Rh5V4, (100) thin film, ~8 Å slab cut parallel to the {110} planes of the cubic parent structure; r2SCAN; computed band gap 0.00 eV
Cl6HgK2Mn (P-1); HISS (remark: not the ground state; doubtful: the cells may differ in a second way, such as a distortion that only some of them made, so their differences needn't come from the stated change); computed band gap 3.23 eV
Au2Ni, (001) thin film, around 13 angstroms thick, outermost gold swapped out for copper; r2SCAN; computed band gap 0.00 eV
Co4Ge6Zr (I-42m); HISS; computed band gap 0.00 eV
CdS2Zn (Pmc2_1), (110) facet, 6.8 Å thick layer; PBEsol; computed band gap 1.89 eV
Be2Zr (Cmmm); HSE06; computed band gap 0.00 eV
HfSeTi2, (110) thin film, thickness t ≈ 10 Å (ordered-cell indices), Mo substitution at the outermost Ti sites; mTASK; computed band gap 0.00 eV
FeTa2S6 (C2/m), sheet, 2 layers; HSE06 (remark: doubtful); computed band gap 0.38 eV
1T-PdSe2 (P-3m1), (11-20) surface, 5.6 Å film; HISS; computed band gap 0.00 eV [experimental value: bulk PdSe2 (Pbca): band gap 0.4 eV (thermal gap)]
Au3In3Sn2 (Pmm2), (110) surface, 9.5 Å film; HSE06; computed band gap 0.00 eV
B3Ga2P5 (Cm); DD-r2SCANH; computed band gap 1.29 eV
CuGe2Pt3Sc3 (P-62m), (10-10) facet, 11.4 Å thick layer; r2SCAN; computed band gap 0.00 eV
stannous sulfide (SnS) (I4/m); HSE06; computed band gap 1.79 eV [experimental value: SnS (Pnma): band gap 1.09 eV]
BaIr4In6 (I-42m); HSE06; computed band gap 0.00 eV
Lu4OS3Te3 (C2); r2SCAN; computed band gap 1.29 eV
AlGaNP (P3m1), (11-20) facet, 7.0 Å thick layer; r2SCAN; computed band gap 1.48 eV
Au5Cu4, (001) thin film, around 7 angstroms thick, outermost gold swapped out for silver; HSE06; computed band gap 0.00 eV
BaIrRhCu (R3m), (11-20) surface, 4.3 Å film; PBEsol; computed band gap 0.00 eV
LaY3Cu4S4Te4 (P1); HSE06; computed band gap 1.16 eV
CaMgRu2O6 (P312); HSE06 (remark: not the ground state; doubtful); computed band gap 0.85 eV
IrTa (I4_1/amd), (101) facet, 10.6 Å thick layer; PBEsol; computed band gap 0.00 eV
InY2Zn, (110) thin film, around 10 angstroms thick, outermost indium swapped out for lead; HSE06; computed band gap 0.00 eV
Ag2Ca2Ge2La, (11-20) thin film, thickness t ≈ 11 Å (ordered-cell indices), Au substitution at the outermost Ag sites; mBEEF; computed band gap 0.00 eV
BaMnPtO6 (P312); r2SCAN; computed band gap 0.15 eV
LaRuIrP2 (P4/nmm); r2SCAN; computed band gap 0.00 eV
AuRbTe (P6_3/mmc), (11-20) facet, 4.7 Å thick layer; MGGAC; computed band gap 2.09 eV
cobaltous chromate (CoCrO4) (Cmcm); HSE06; computed band gap 2.64 eV
La2MgZn (Fm-3m), (110) facet, 13.4 Å thick layer; r2SCAN+D3(BJ)-ATM; computed band gap 0.00 eV
AgBa2Si (R3m); r2SCAN+SOC; computed band gap 0.00 eV
Fe3Mn (P6_3/mmc), (0001) facet, 5.8 Å thick layer; TM; computed band gap 0.00 eV
AlIrMnNb (F-43m); HISS (remark: doubtful); computed band gap 1.06 eV
AlCuTi (P-6m2), (11-20) facet, 4.2 Å thick layer; r2SCAN+rVV10; computed band gap 0.00 eV